Calculated properties

Calculations on the gas-phase dissociation GaCl2(OSiMe3) → GaCl2 + OSiMe3 with PBE0-D3(BJ)//ωB97X-D3(BJ) (remark: not checked against measurements) yield a bond dissociation energy at 0 K of 4.25 eV. Calculations on a Zn atom (bonded to 4 O; 2.39 Å from the defect) at interstitial H (charge +1; as a hydroxyl; nearest metals Zn at 2.2 Å, Zn at 2.4 Å, In at 2.5 Å, Ga at 2.7 Å and Ga at 2.8 Å) in amorphous InGaZnO4 with HSE06 on r2SCAN geometries (remark: such values missed their lab check; a learned potential made the glass) yield a quadrupole coupling C_Q of ⁶⁷Zn of 31.7 MHz. With ωB97M-V//ωB97X-D3(BJ), we obtain for the reactant complex of the gas-phase reaction Ru(EtCp)(dmpd) + Si(OH)4 → Ru(OSi(OH)3)(EtCp) + Hdmpd (singlet; second reactant: a molecular model of a silanol, in a model with no Si-H; surface modeled: silica; Hdmpd: 2,4-dimethyl-1,3-pentadiene, dmpd: 2,4-dimethylpentadienyl) (remark: not checked against measurements) an enthalpy at 298 K relative to the separated reactants of -39.2 kJ/mol. Calculations on the reaction RhCp(CO)2(g) + 1/2 H2(g) → Rh(s) + CpH(g) + 2 CO(g) with ωB97M(2) with measured sublimation enthalpies (remark: the same calculation in ωB97M-V missed its lab check) yield a reaction enthalpy at 298 K of 1.03 eV. Calculations on rock-salt MgO with 1 Be for Mg in 16 formula units ((111) film clamped to the lattice of VN, space group Cm) with LDA (remark: not checked against measurements) yield a strain energy relative to the stress-free cell of 24.8 meV per formula unit, a mean in-plane stress (positive if tensile) of -10.3 GPa and an imposed biaxial strain (positive if tensile) of -2.45 %. With ωB97M-V//PBE0-D3(BJ), we obtain for gaseous RhI2 (remark: a ground state's spin is unsure) an energy of the doublet relative to the quartet of 3.5 kJ/mol. Calculations on an O atom (bonded to 4 Zn; 3.30 Å from the defect) at interstitial H (charge +1; as a hydroxyl; nearest metals Zn at 2.6 Å, Ga at 2.7 Å, Zn at 2.8 Å, Zn at 2.8 Å and In at 2.9 Å) in amorphous In-Ga-Zn oxide (In:Ga:Zn = 5:1:6) with LAK on r2SCAN geometries (remark: such values missed their lab check; a learned potential made the glass) yield a quadrupole coupling C_Q of ¹⁷O of -1.13 MHz. Calculations on HfSiO$_4$/Si(001) interface with a nearby oxygen vacancy (d = 0.4 Å into a-HfSiO$_4$ from interface #1, Si(001) (upper face)/HfSiO$_4$, site CN = 1 (Hf) + 1 (Si)) with TASK (remark: one site in one model; shallow levels aren't counted) yield a stable charge across the gap of Si of 0.00 e. Calculations on the dissociation of an isolated CHFClI molecule into CHFCl and I⁻ upon capture of a free electron with B2GP-PLYP-D3(BJ)//ωB97X-D3(BJ) (remark: not checked against measurements) yield a thermochemical threshold energy at 0 K of -0.91 eV. With r2SCAN ΔSCF, we obtain for a pair made of Al at the Hf position and Si at the Hf position in monoclinic HfO$_2$ (P2$_1$/c, monoclinic) (charge -1, atom: Si with 4 O at 1.66 to 1.68 Å, part of the defect) (remark: such values missed their lab check; the frozen core may make Si's shifts 10 to 20% too large) a core-level Si 2p binding-energy shift (relative to Si on Hf's site at charge 0) of -0.59 eV, an initial-state part of the Si 2p shift (relative to Si on Hf's site at charge 0) of -0.67 eV and a final-state (screening) part of the Si 2p shift (relative to Si on Hf's site at charge 0) of 0.08 eV. With optB88-vdW//r2SCAN+rVV10, we obtain for the reaction O-H* + PCl3 → O-PCl2* + HCl on dried amorphous SiO$_2$ surface exposing strained Si sites (free OH density 1.4 nm⁻²) (A = 1.45 nm² per cell) (remark: not checked against measurements; one patch of a glass that a learned potential made; the slab has a lower form) a reaction energy (from the separated reactants to the adsorbed products) of -0.76 eV, a reaction energy (from the separated reactants to the separated products) of -0.50 eV and a desorption energy of the gaseous product of 0.27 eV. With PBEsol ΔSCF on r2SCAN+rVV10 geometries, we obtain for an N atom (bonded to N, and to 3 Ru of the surface) of intact adsorbed N2O on bare Ru(0001) (coverage 0.99 per nm²) (remark: at best metastable, as a reacted form is lower) a core-level N 1s binding energy (from the Fermi level, calibrated to one measured line) of 398.43 eV. Calculations on the reaction N-H* + RuCpEt(CO)2 → N-Ru(C5H5)(CO)2* + C2H6 (RuCpEt(CO)2 = dicarbonyl(cyclopentadienyl)(ethyl)ruthenium) on a-Si$_3$N$_4$ with 4.3 NH$_2$/nm² and 4.3 NH/nm² (A = 1.16 nm² per cell) with rev-vdW-DF2//r2SCAN+rVV10 (remark: not checked against measurements; its edge-sharing tetrahedra may be unusually reactive; one patch of a glass that a learned potential made; the slab has a lower form) yield a reaction energy (from the separated reactants to the adsorbed products) of 0.64 eV, a reaction energy (from the separated reactants to the separated products) of 0.92 eV, a reaction energy (from the separated reactants to the separated products, with the surface annealed) of 0.59 eV and a desorption energy of the gaseous product of 0.29 eV. With PBE0-D3(BJ) on r2SCAN+rVV10 geometries, we obtain for one HF molecule in amorphous silicon oxyfluoride (SiOF) whose F atomic fraction is 7% (represented by Si$_{36}$F$_8$O$_{68}$) (at the bottleneck of one simulation cell, within a ring of 13 Si and 13 O, centered 2.34 Å from the nearest atom of the unperturbed glass, shortest contact H···O 1.80 Å) (remark: not checked against measurements; the glass is a bond-switching model) a barrier to permeation (highest point of the easiest path through the glass, relative to the free gas) of -0.12 eV and a barrier to diffusion (highest point of the easiest path through the glass, relative to the lowest site) of 0.21 eV. Calculations on the gas-phase dissociative ionization e⁻ + 1,4-C6H4F2 → C6H3F2 (SMILES Fc1[c]cc(F)cc1) + H⁺ + 2 e⁻ (parent molecule: 1,4-difluorobenzene) with B2GP-PLYP-D3(BJ)//ωB97X-D3(BJ) (remark: this method's mean absolute error is over its lab check's limit) yield a thermochemical threshold energy at 0 K of 18.49 eV. Calculations on an O atom (bonded to 3 In and 1 Zn; 2.65 Å from the defect) at an O vacancy holding one H (charge -1; as H on metal; the missing O was bonded to 2 In and 2 Zn; nearest metals Zn at 1.9 Å, Zn at 2.0 Å, In at 2.2 Å, In at 2.4 Å and Zn at 3.3 Å) in amorphous In-Zn-O with In:Zn = 1:2 with HSE06 on r2SCAN geometries (remark: such values missed their lab check; a learned potential made the glass; it may ionize in a larger cell; metals trap two of the electrons, and in HSE06 such forms are almost never as stable as charge +1) yield a quadrupole coupling C_Q of ¹⁷O of 3.27 MHz.